First-principles data

When SiH2Br2 [C2/c] is calculated with rVV10, the computed band gap E_g is 4.40 eV.
When C4H20B4Cl2N2O6 [P-1] (+2.4% uniaxial strain along [010], other dimensions held) is calculated with DD-RSH-CAM, the computed band gap E_g is 8.37 eV.
We ran LDA on Pt3Sn [Fm-3m] and found that its computed band gap E_g is 0.00 eV.
When NiPdLa2Sb2 [P-6m2] is calculated with HSE06, the computed band gap E_g is 0.00 eV.
When Hg2Mn2STe3 [Pmmm] is calculated with LDA, the computed band gap E_g is 0.00 eV.
When CuCoLa2Mg [P4/mmm] is calculated with AM05, the computed band gap E_g is 0.00 eV.
When RhRuP [F-43m] is calculated with SCAN, the computed band gap E_g is 0.00 eV.
When CIN [Pmmn] is calculated with GW (G0W0 from r²SCAN), the computed band gap E_g is 7.35 eV.
We ran mTASK on Hg4Au3AgS4 [P-1] (+3% biaxial strain in the (100) plane) and found that its computed band gap E_g is 1.71 eV.
When B2 InPd (-1.5% biaxial strain in the (111) plane) is calculated with HSE06, the computed band gap E_g is 0.00 eV. In experiments on unstrained InPd (B2, Pm-3m), the band gap is 0 eV (a metal, no gap).
When CuTl5O2Te [P4/mmm] is calculated with r²SCAN, the computed band gap E_g is 0.00 eV.
When CuRbF6 [R-3] (on the lattice of RbAuF6) is calculated with GW (G0W0 from r²SCAN), the computed band gap E_g is 4.27 eV.
We ran r²SCAN on OsLaRa2O6 [Fm-3m] and found that its computed band gap E_g is 0.73 eV.
We ran HSE06 on CuO [P42/mmc] (+4.5% shear strain between [001] and [100]) (remark: doubtful) and found that its computed band gap E_g is 0.87 eV.
We ran TASK on chalcopyrite GaCuTe2 [I-42d] and found that its computed band gap E_g is 1.08 eV. As measured, it has a band gap of 1.23 eV (chalcopyrite).
When Al2In3N4Sb [R3m] (at 3 GPa) is calculated with r²SCAN, the computed band gap E_g is 0.00 eV.
We ran r²SCAN+D3(BJ) on Hf3SSe3Te2 [P3m1] and found that its computed band gap E_g is 0.00 eV.
We ran PBEsol on MnTiO3-II and found that its computed band gap E_g is 0.80 eV.
When Ga3In3P2As4 [P3m1] (+2.4% biaxial strain in the (11-20) plane, other dimensions held) is calculated with HSE06, the computed band gap E_g is 0.44 eV.
We ran PBEsol on SnZnCl6 [R-3] (-1.5% biaxial strain in the (0001) plane) and found that its computed band gap E_g is 1.89 eV.
We ran LDA on CuNiCo2O4 [P2/m] and found that its computed band gap E_g is 0.00 eV.
When Cd2PbSe2Te [P3m1] (on the lattice of PbMg2Se2Te) is calculated with SCAN, the computed band gap E_g is 0.00 eV.
When L1₀-ordered AgAu is calculated with LDA, the computed band gap E_g is 0.00 eV.
We ran B3LYP on Sr2CdBi2 [Cmc21] and found that its computed band gap E_g is 0.81 eV.
When SiSe2 [P-3m1] is calculated with MGGAC, the computed band gap E_g is 1.31 eV. In the lab, SiSe2 (phase not stated) shows a band gap of 2.4 eV.
When SnZrMg2N4 [P2/m] is calculated with PBEsol, the computed band gap E_g is 1.48 eV.
When SnS2 [Fd-3m] is calculated with DD-r²SCANH, the computed band gap E_g is 2.31 eV. As measured, SnS2 (berndtite, P-3m1) has a band gap of 2.1 eV.
When Au8V3Ta [Immm] is calculated with r²SCAN, the computed band gap E_g is 0.00 eV.
When WTi3S7Te [Pm] is calculated with LDA, the computed band gap E_g is 0.00 eV.
We ran HSE06 on Nb2ZnSe6 [C2/m] and found that its computed band gap E_g is 0.00 eV.
We ran PBEsol+DMFT on NbHf2CrN4 [I-4m2] (on the lattice of CrTi2NbN4) and found that its computed band gap E_g is 0.00 eV.
We ran HSE06 on SnMgCl6 [P312] and found that its computed band gap E_g is 3.16 eV.